Rh on V(110) in pseudomorphic registry; r²SCAN+rVV10; lower principal misfit strain (positive if stretched) (against its own fcc (111)) -9.3 %; higher principal misfit strain (positive if stretched) (against its own fcc (111)) 11.1 %; biaxial misfit strain (positive if stretched) (against bcc (110) at the same volume per atom) -1.0 %
Cu on Nb(110) in pseudomorphic registry; r²SCAN+rVV10; lower principal misfit strain (positive if stretched) (against its own fcc (111)) 6.8 %; higher principal misfit strain (positive if stretched) (against its own fcc (111)) 30.8 %; biaxial misfit strain (positive if stretched) (against bcc (110) at the same volume per atom) 16.5 %
Fe on Ag(111) in pseudomorphic registry; r²SCAN+rVV10; lower principal misfit strain (positive if stretched) (against its own bcc (110)) 1.0 %; higher principal misfit strain (positive if stretched) (against its own bcc (110)) 23.7 %; lower principal misfit strain (positive if stretched) (against fcc (111) at the same volume per atom) 13.3 %; higher principal misfit strain (positive if stretched) (against fcc (111) at the same volume per atom) 13.4 %
Mo on Zn(0001) in pseudomorphic registry; r²SCAN+rVV10; lower principal misfit strain (positive if stretched) (against its own bcc (110)) -17.5 %; higher principal misfit strain (positive if stretched) (against its own bcc (110)) 1.1 %; biaxial misfit strain (positive if stretched) (against fcc (111) at the same volume per atom) -7.4 %
Ni on V(110) in pseudomorphic registry; r²SCAN+rVV10; lower principal misfit strain (positive if stretched) (against its own fcc (111)) -0.9 %; higher principal misfit strain (positive if stretched) (against its own fcc (111)) 21.4 %; biaxial misfit strain (positive if stretched) (against bcc (110) at the same volume per atom) 8.2 %
niobium film strained to the in-plane lattice constant of bare, tantalum-terminated θ-TaN(0001); r²SCAN+rVV10; lower principal misfit strain (positive if stretched) (against its own bcc (110)) -11.0 %; higher principal misfit strain (positive if stretched) (against its own bcc (110)) 8.9 %; biaxial misfit strain (positive if stretched) (against fcc (111) at the same volume per atom) -0.2 %
Fe grown pseudomorphically on fcc Co(111); r²SCAN+rVV10; lower principal misfit strain (positive if stretched) (against its own bcc (110)) -13.2 %; higher principal misfit strain (positive if stretched) (against its own bcc (110)) 6.3 %; biaxial misfit strain (positive if stretched) (against fcc (111) at the same volume per atom) -2.6 %